Σ3 (22-1)/(001)[1-10] asymmetric tilt grain boundary in fcc Cu, pulled along its normal at 0 K with the lateral lattice held, 42-site bicrystal 2.5 Å across at its narrowest with boundaries 13 Å apart, 450 eV cutoff, strain counted from the clean bicrystal's length, tension positive; r2SCAN meta-GGA; axial stress at an applied strain of 18% 21.0 GPa; axial stress at an applied strain of 18.75% 21.4 GPa